Compound  Symmetry  Functional  net magnetic moment μ [μ_B/atom]
cubic rubidium plutonium bromide RbPu₃Br₈  Pm3̄m, no. 221  r2SCAN+rVV10  1.42
monoclinic Li₄Co₃Fe(PO₄)₄  Pm, no. 6  r2SCAN+U  0.04
monoclinic potassium cobalt oxide K₈Co₃O₈  C2/m, no. 12  r2SCAN+U  0.58
monoclinic lead europium fluoride PbEuF₇  P2₁, no. 4  r2SCAN  0.67
tetragonal Y₂TiAu₃Al₄ intermetallic  P4̄m2, no. 115  r2SCAN  0.00
tetragonal Nb₃Cr₂Ru intermetallic  P4/mmm, no. 123  r2SCAN  0.13
tetragonal NiPd₅Pt₂ intermetallic  I4/mmm, no. 139  r2SCAN  0.43
monoclinic LiCrPO₄  P2₁/m, no. 11  r2SCAN+U  0.00
rhombohedral lithium americium arsenide Li₄AmAs₂  R3̄m, no. 166  r2SCAN  1.00
Cu3Co4ZrO12  Immm  r2SCAN+U  0.05
monoclinic Li₆Mn₅Fe(BO₃)₆  Pm, no. 6  r2SCAN+U  0.00
trigonal MgTiPd₂Al₂ intermetallic  P3̄m1, no. 164  r2SCAN  0.00
tetragonal BaRhPF  P4/nmm, no. 129  r2SCAN  0.09
Sc8IrCu2  C2/m  r2SCAN  0.00
monoclinic sodium nickel neptunium sulfide Na₂Ni₂NpS₄  C2/m, no. 12  r2SCAN  0.00
rhombohedral zinc manganese neptunium oxide Zn₂MnNpO₆  R3̄, no. 148  r2SCAN+U  0.60
monoclinic Mn₃Au₇ intermetallic  C2/m, no. 12  r2SCAN  0.00
cubic barium palladium scandium oxide Ba₈Pd₄Sc₃O₁₈  Pm3̄m, no. 221  r2SCAN  0.03
quadruple perovskite CaCu₃Mn₄O₁₂  Im3̄, no. 204  r2SCAN+U  0.45
monoclinic LiYb(CO₃)₂  C2/c, no. 15  r2SCAN  0.00
ZrCrAl  Imma  r2SCAN  0.33
orthorhombic bismuth nickel selenide BiNiSe  Pmn2₁, no. 31  r2SCAN  0.13
hexagonal Mg₂CoIn₃ intermetallic  P6₃/mmc, no. 194  r2SCAN  0.00
tetragonal titanium antimonide Ti₂Sb  P4/nmm, no. 129  r2SCAN  0.00
monoclinic barium silver neptunium sulfide Ba₂Ag₂NpS₅  C2/m, no. 12  r2SCAN+rVV10  0.30
LuRhF7  P21  r2SCAN  0.11
Rb2GdGaSi4O12  C2/c  r2SCAN  0.00
monoclinic K₂Mn₂Si₃O₉  Pc, no. 7  r2SCAN+U  0.00
orthorhombic MnSbO₄  Cmmm, no. 65  r2SCAN+U  0.00
monoclinic EuPSe₃  P2₁/c, no. 14  r2SCAN+rVV10  1.40
Np(BH4)4  P42/nmc  r2SCAN+rVV10  0.14
orthorhombic Cs₂RuCl₂F₄  Fmmm, no. 69  r2SCAN  0.00